DFT results

When Sc2YGaN4 in No. 12 (in the Sc2InGaN4 lattice) is calculated with r²SCAN, the mean distance to the nearest neighbour is 2.176 Å and the mean distance from the Y site to its 6 nearest neighbours is 2.306 Å. When CsO2Cl in No. 15 is calculated with PBEsol, the mean distance to the nearest neighbour is 1.929 Å and the mean distance from the Cs site to its 6 nearest neighbours is 3.075 Å. We ran r²SCAN on HgHfPd in No. 129 (in the MgHfPd lattice) and found that its mean distance to the nearest neighbour is 2.795 Å and its mean distance from the Hg site to its 14 nearest neighbours is 3.115 Å. When Zr2S2SeTe in No. 156 (+1.5% biaxial (0001) strain at constant perpendicular cell length) is calculated with r2SCAN+D3(BJ), the mean distance to the nearest neighbour is 2.672 Å, the shortest distance from Zr to its first shell of neighbours is 2.598 Å and the longest distance from Zr to its first shell of neighbours is 2.903 Å. When Lu3Zr2N4 in P-3m1 (on the lattice of Y3Zr2N4) is calculated with r²SCAN, the mean distance to the nearest neighbour is 2.351 Å and the mean distance from the Lu site to its first shell of neighbours is 2.378 Å. When GaAl2AsBi2 in P3m1 (on the lattice of GaAl2AsSb2) is calculated with r²SCAN, the mean distance to the nearest neighbour is 2.564 Å and the mean distance from the Bi site to its 4 nearest neighbours is 2.651 Å. We ran HSE06 on InGa2Al2P5 in No. 119 (in the InGa2Al2As5 lattice) and found that its mean distance to the nearest neighbour is 2.482 Å and its mean distance from the P site to its 4 nearest neighbours is 2.499 Å. When InGaPSb in No. 160 (in the InAlPSb lattice) is calculated with r²SCAN, the mean distance to the nearest neighbour is 2.579 Å and the mean distance from the Ga site to its 4 nearest neighbours is 2.601 Å. We ran r²SCAN on Al4N3P in No. 121 (in the Ga4N3P lattice) and found that its mean distance to the nearest neighbour is 2.012 Å and its mean distance from the Al site to its 4 nearest neighbours is 2.063 Å. When MgHf3N4 in No. 221 (+1.2% shear deformation between [001] and [110]) is calculated with r²SCAN, the mean distance to the nearest neighbour is 2.243 Å, the shortest distance from N to its first shell of neighbours is 2.243 Å and the longest distance from N to its first shell of neighbours is 2.243 Å. We ran r²SCAN on FeCo2AlC in No. 123 (+2% biaxial (100) strain at constant perpendicular cell length) and found that its mean distance to the nearest neighbour is 2.050 Å, its shortest distance from Co to its first shell of neighbours is 1.880 Å and its longest distance from Co to its first shell of neighbours is 1.917 Å. We ran PBEsol on VRu5 in No. 65 (in the VNi5 lattice) and found that its mean distance to the nearest neighbour is 2.451 Å and its mean distance from the Ru site to its 12 nearest neighbours is 2.468 Å. When La3CoSn in No. 221 (+1.6% biaxial (111) strain at constant perpendicular cell length) is calculated with r²SCAN, the mean distance to the nearest neighbour is 2.887 Å, the shortest distance from La to its first shell of neighbours is 2.670 Å and the longest distance from La to its first shell of neighbours is 2.670 Å. We ran r²SCAN on ZrTaSi in No. 189 (in the ZrMoSi lattice) and found that its mean distance to the nearest neighbour is 2.639 Å and its mean distance from the Ta site to its 4 nearest neighbours is 2.593 Å. We ran r²SCAN on TaRu2Ge in Fm-3m and found that its mean distance to the nearest neighbour is 2.670 Å, its lattice constant a is 6.165 Å and its mean distance from the Ta site to its 8 nearest neighbours is 2.670 Å. We ran r²SCAN on MgLaAg2Cu2 in No. 164 (in the MgLaAg2Zn2 lattice) and found that its mean distance to the nearest neighbour is 2.794 Å and its mean distance from the Cu site to its 10 nearest neighbours is 2.963 Å. When Sn3Se4Te2 in No. 164 (+1.6% axial strain along [11-20] at fixed cross-section) is calculated with r2SCAN+D3(BJ), the mean distance to the nearest neighbour is 2.775 Å, the shortest distance from Sn to its first shell of neighbours is 2.734 Å and the longest distance from Sn to its first shell of neighbours is 2.908 Å. When ScZn3 in P63/mmc (on the lattice of TiZn3) is calculated with r²SCAN, the mean distance to the nearest neighbour is 2.664 Å and the mean distance from the Sc site to its 12 nearest neighbours is 2.753 Å. We ran r²SCAN on PbZnSn2Se4 in Pmmm (on the lattice of PbCdSn2Se4) and found that its mean distance to the nearest neighbour is 2.889 Å and its mean distance from the Zn site to its 6 nearest neighbours is 2.853 Å. We ran PBEsol on Cu2SnS3 in Cc (+1% uniaxial strain along [001], other dimensions held) and found that its mean distance to the nearest neighbour is 2.301 Å, its shortest distance from S to its first shell of neighbours is 2.272 Å and its longest distance from S to its first shell of neighbours is 2.526 Å. When AlSiTe in No. 166 (+4.5% shear deformation between [1-100] and [0001]) is calculated with r2SCAN+rVV10, the mean distance to the nearest neighbour is 2.495 Å, the shortest distance from Te to its first shell of neighbours is 2.641 Å and the longest distance from Te to its first shell of neighbours is 2.649 Å. When YTaAl4 in No. 216 (in the ScTaAl4 lattice) is calculated with r²SCAN, the mean distance to the nearest neighbour is 2.739 Å and the mean distance from the Y site to its 16 nearest neighbours is 3.082 Å. We ran r²SCAN on HfNb2Mo3 in No. 65 (in the TiNb2Mo3 lattice) and found that its mean distance to the nearest neighbour is 2.739 Å and its mean distance from the Hf site to its 8 nearest neighbours is 2.793 Å. We ran r²SCAN on RuCo2Ni2 in No. 166 (+1.6% biaxial (0001) strain at constant perpendicular cell length) and found that its mean distance to the nearest neighbour is 2.501 Å, its shortest distance from Ru to its first shell of neighbours is 2.576 Å and its longest distance from Ru to its first shell of neighbours is 2.590 Å.